binary-encounter-Bethe (BEB) theory on G0W0 levels//ωB97X-D3(BJ) predicts that gaseous PtBr2(CO)2 (name: dibromodicarbonylplatinum) (remark: not checked against measurements) has a total ionisation cross section σ_ion for 10 eV electrons of 0.111 Å², a total ionisation cross section σ_ion for 12 eV electrons of 1.48 Å², a total ionisation cross section σ_ion for 15 eV electrons of 4.35 Å², a total ionisation cross section σ_ion for 20 eV electrons of 8.57 Å², a total ionisation cross section σ_ion for 30 eV electrons of 14.7 Å² and a total ionisation cross section σ_ion for 50 eV electrons of 19.4 Å².
RPBE//rev-vdW-DF2 predicts that CH3O* on Rh(111) at an EtCp precoverage of 1.9 nm⁻² (supercell area of 1.57 nm²) (remark: the same calculation in rev-vdW-DF2 missed its lab check on clean surfaces; the clean surface's cell may differ in width) has a ΔE_ads relative to the clean surface (positive = weaker adsorption) of 0.36 eV.
hybrid DFT (HSE06) gives V_{N}-Si_{Al} in wurtzite AlN (charge +1, spin 1/2, about Cs symmetry, nucleus: Al with 3 N at 1.88 to 1.90 Å, 3.19 Å from the atom with the most spin, mean of 2 alike) a ²⁷Al quadrupolar coupling constant of 10.5 MHz, an asymmetry of the EFG tensor of 0.46, a local spin population from Voronoi analysis of 0.113 electrons, a l = 0 projected spin population in the atom's PAW sphere of 0.009 electrons, a net p-electron spin within the atom's projector augmented-wave sphere of 0.016 electrons and a d contribution to the site's PAW-sphere spin magnetisation of 0.008 electrons.
hybrid DFT (HSE06) gives Cl_{C}-C_{Si} in 4H-CSi in P63mc (ground-state configuration in each charge state) (remark: not checked against measurements) an E_f(strained) − E_f(unstrained) for q = +3 at EF = E_VBM, hydrostatic ΔV/V0 = -1.5% of 37 meV, an E_f(strained) − E_f(unstrained) for q = +3 at EF = E_VBM, hydrostatic ΔV/V0 = +1.5% of -41 meV, a ΔE_form (-2% biaxial strain, (001) plane, q = +3, EF at VBM) of 408 meV, a ΔE_form (+2% biaxial strain, (001) plane, q = +3, EF at VBM) of 46 meV, a formation enthalpy change of the defect in charge state +3 with uniaxial loading along [100] to -1% strain, preferred orientation, Fermi energy at the valence-band edge of 167 meV and a formation enthalpy change of the defect in charge state +3 with uniaxial loading along [100] to +1% strain, preferred orientation, Fermi energy at the valence-band edge of 28 meV.
r2SCAN on r2SCAN+rVV10 geometries gives a surface O atom (bonded to 2 Ga, and to Hf of the adsorbate; 0.1 Å below the adsorbate-free surface's top heavy atom) beside intact adsorbed HfCl4 on bare (010)-oriented β-Ga2O3 surface (θ = 0.73 nm⁻²) (remark: the surface is metastable, as it has a lower form; at best metastable, as a reacted form is lower; a bond of the surface opens) a ground-state QTAIM charge of O of -1.29 e and a net Bader charge of the core-ionized oxygen atom, core-hole charge included of -0.79 e.
DD-PBE0 on HSE06 geometries gives F_{i}-Hf_{In} in bixbyite In2O3 (charge +1, spin 1/2, on the In site with 6 O at a mean 2.19 Å, about C1 symmetry, nucleus: Hf with 1 F at 2.07 Å and 6 O at 2.07 to 2.17 Å, part of the defect, 2.12 Å from the atom with the most spin) (remark: a lower, rearranged state exists) a local spin population from Voronoi analysis of -0.011 electrons.
optB88-vdW//rev-vdW-DF2 predicts that the reaction SiH3CH3* → SiH2CH3* + H* on Si-terminated PtSi(011) (axes b < a < c) precovered with 4.4 PF3 per nm² (1.58 nm² cell) (remark: the same calculation in rev-vdW-DF2 missed its lab check on clean surfaces' barriers; the layer has a lower arrangement that the search missed; counts from the reactant's rearranged layer; the search may have missed a lower arrangement of the layer; any barrier to entering the layer is left out) has an ETS relative to the gas-phase reactant of 0.23 eV.
r2SCAN on r2SCAN+rVV10 geometries predicts that a surface Cu atom (bonded to 9 Cu, and to Ge of the adsorbate; level with the adsorbate-free surface's top heavy atom) beside intact adsorbed Ge(OMe)4 on bare Cu(111) (coverage 1.14 per nm²) (remark: at best metastable, as a reacted form is lower) has a ground-state QTAIM charge of Cu of -0.08 e and a net Bader charge of the core-ionized copper atom, core-hole charge included of 0.43 e.
r2SCAN molecular dynamics gives one impact of a neutral 25 eV Ar atom on bare Si(100), with buckled dimers (p(2×2)) (incident at 55° from the normal, on a line that passes 0.80 Å from Si at the top and 1.31 Å from Si 1.4 Å below the top, slab at 0 K) (remark: one trajectory, not a mean) a kinetic energy of all atoms neither sputtered nor reflected at the end of the run (537 fs) of 4.02 eV, a potential-energy increase ΔEp in the final frame, at 537 fs of 5.67 eV and an E_diss (damping into the surrounding solid, end of the 537 fs run) of 5.95 eV.
ωB97M-V//ωB97X-D3(BJ) predicts that the gas-phase dissociative electron attachment e⁻ + MgCp(tBu) → Mg(tBu) + Cp⁻ (remark: not checked against measurements) has a thermochemical threshold Eth(0 K) of 1.80 eV.
optB88-vdW//rev-vdW-DF2 gives the reaction Mo((CH3)3CN)2Cl2* → Mo(CH3C(CH2)(CH3)N)((CH3)3CN)Cl2* + H* on Mo(110) precovered with 11.4 Si per nm² (1.75 nm² cell) (remark: the same calculation in rev-vdW-DF2 missed its lab check on clean surfaces' barriers; the surface itself rearranges; an adsorbed state may be short-lived) an activation barrier relative to the adsorbed reactant of 1.87 eV.
RPBE on rescaled r2SCAN geometries predicts that a free-standing 2.34 nm thick (001) film of TaAs in I41md (16 atomic layers, unlike faces with the top one Ta-terminated) (remark: a lower magnetic state may have been missed; the relaxation wasn't fully converged) has a largest local magnetic moment on any atom of 0.67 μ_B, a min. on-site moment μ_min (negative if antiparallel to μ_max) of -0.01 μ_B and a Σμ_i over all atoms in the 16-atom cell of 0.69 μ_B.
rev-vdW-DF2 with HSE06 band edges predicts that an Ag_{i} center in ordered Hf0.5Zr0.5O2 in P21 (chemically ordered alloy, elemental reservoirs (Δμi = 0 for all species)) (remark: a lower state may be missing; not checked against measurements) has a formation energy for EF in the middle of the band gap of 5.67 eV and an energetically most favorable charge state, Fermi level halfway between VBM and CBM of 1 e.
harmonic transition-state theory on RPBE//rev-vdW-DF2 gives the elementary step CH3OH* → CH3O* + H* on CH2CHCH2-covered Ir(111) with 2.9 preadsorbed CH2CHCH2 per nm² (supercell area of 1.03 nm²) (remark: the reactant is unbound in this method, so this means little) a log10 kf(200 °C) in s⁻¹ of 3.0, a log10 kf(300 °C) in s⁻¹ of 4.5 and a log10 kf(400 °C) in s⁻¹ of 5.6.
vdW-DF2 gives SiMe3Cl adsorbed on bare Ni(100) (coverage 1.04 per nm², reacted: split into SiC3H9 (on Ni) and Cl (on Ni), 1 Si-Cl bond opened) (remark: the same calculation in r2SCAN+rVV10 missed its lab check; other products may be lower) a reactive adsorption energy from the gas (negative if exothermic) of -0.81 eV.
TASK predicts that N-vacancy defect near the interface between Si3N4 and GaN(1-100) (depth 1.6 Å in GaN from interface 2, 4 Ga nearest neighbours) (remark: one site in one model; the same calculation in HSE06 missed its lab check) has a defect effective U parameter centered on charge state +1 of 2.33 eV, a defect effective U parameter centered on charge state 0 of 0.01 eV and a defect effective U parameter centered on charge state -1 of 1.33 eV.
r2SCAN+rVV10 gives a neutral Al atom on In's site in bare InAs(111)B-(2×2) (1.92 nm² supercell) a mean distance from Al in the second atomic layer to its bonded host neighbours of 2.45 Å, a mean Al-host bond length, fourth atomic layer of 2.48 Å and an average Al–host bond length for Al in the sixth atomic layer of 2.47 Å.
rev-vdW-DF2 gives the loss of one I atom from adsorbed SiF2I2 to the Si/Ti-terminated Ti5Si3(0001) surface, leaving SiF2I* and I* (remark: the program warned about an electronic state; it probably has a faster way to split) a transition-state Si–I bond length for the bond being broken of 3.31 Å, a transition-state imaginary-mode wavenumber with immobile slab atoms, sign dropped of 72 cm-1, a net Bader charge on the adsorbate in the activated complex of -1.18 e and a ZPE(TS) − ZPE(reactant state) of -0.01 eV.
ωB97M-V/SMD//B3LYP-D4 gives the Si-O bond hydrolysis of SiF3-OH with H3PO4 assistance in aqueous medium (3 additional explicit water molecules, 1 M etchant, associative mechanism) (remark: this method missed its lab check) a G_rel of the reactant complex (RC) at 25 °C, with the infinitely separated reactants set to zero of 8.9 kJ mol⁻¹, a free energy of the Si–O bond-forming transition state TS1 relative to the isolated reactants at 25 °C of 40.9 kJ mol⁻¹, a free energy of intermediate 1 (adduct) at 25 °C with respect to the separated reactants of 18.1 kJ mol⁻¹, a Gibbs energy ΔG at 25 °C of transition state 2 (2 hydrogen transfers) referenced to infinitely separated reactants of 22.6 kJ mol⁻¹, a free energy of intermediate 2 (an adduct) with respect to the isolated reactants at 25 °C of 10.3 kJ mol⁻¹ and a Gibbs energy of the third reaction intermediate (adduct) minus the summed Gibbs energies of the individual reactants at 25 °C of 15.7 kJ mol⁻¹.
DFT (r2SCAN) predicts that Mn_Ni substitutional defect at the coincidence-site interface of NiAl(110) and cubic (3C) SiC(111) with Si termination (on the most open Ni position, 1 solute per 1.16 nm², 10:14 surface-cell ratio, 10.9° in-plane rotation, SiC under 1.4% and -0.6% strain) (remark: not checked against measurements; an idealized interface, with no sites tried inside the SiC) has an E_seg relative to a substitutional site in bulk NiAl (negative if bound) of -0.91 eV.
r2SCAN+rVV10 predicts that a short-circuited W(110)/ZrO2(001)/W(110) capacitor with a polar Pca2_1 film (N = 8 cation planes, bcc W electrodes strained to the film lattice, abrupt monodomain model, P from the cubic (Fm-3m) fluorite reference, top interface modified by −1/2 O and +1/2 N per outermost cation, P toward the top interface) (remark: the same calculation in HSE06 missed its lab check) has an n-type Schottky barrier with polarisation pointing away from the interface of 1.54 eV, an n-type Schottky barrier with polarisation pointing towards the interface of 1.34 eV, a hole injection barrier at the electrode from which the polarization points away of 2.88 eV and a hole barrier Φh at the interface with positive bound polarization charge of 3.08 eV.
LC-ωPBE-D3(BJ)/SMD//B3LYP-D4 gives the attack of HF(aq) that breaks the Si–N bond of Si(OH)3-NHSiH3 (a cluster representing silicon nitride) (microsolvated with 1 extra H2O, 1 mol·L⁻¹ etchant, associative (via adduct)) (remark: this method missed its lab check) a G_rel of the reactant complex (RC) at 25 °C, with the infinitely separated reactants set to zero of 24.9 kJ mol⁻¹, a free energy of the Si–F bond-forming transition state TS1 relative to the isolated reactants at 25 °C of 63.3 kJ mol⁻¹, a ΔG(separated reactants → intermediate adduct) at 25 °C of -15.9 kJ mol⁻¹, a G(TS2) − G(separated reactants) for the Si–N bond-breaking step at 25 °C of -4.9 kJ mol⁻¹ and a product-complex free energy at 25 °C, referenced to the free reactants of -31.1 kJ mol⁻¹.
RPBE//r2SCAN+rVV10 predicts that the ligand transfer F* + Sn(acac)2 → acac* + SnF(acac), which hands acac to a top Ga atom (originally bonded to 5 F) on amorphous GaF3 (a-GaF3) (1.39 nm² supercell) (remark: r2SCAN+rVV10 missed its lab check on barriers; a lower path may exist; one site of one small amorphous model) has an E(TS) − E(adsorbed state) of 1.16 eV, a transition-state energy vs. reactants at infinite separation of 0.62 eV and a reverse barrier from the adsorbed products of 1.13 eV.
optB88-vdW//rev-vdW-DF2 gives the elementary step SiF4* → SiF3* + F* on the Si-terminated (210) surface of HfSi (cell with b < c < a) (remark: the same calculation in rev-vdW-DF2 missed its lab check; DFT didn't follow the whole path) an activation barrier relative to the adsorbed reactant of 0.17 eV and an ETS relative to the gas-phase reactant of -0.29 eV.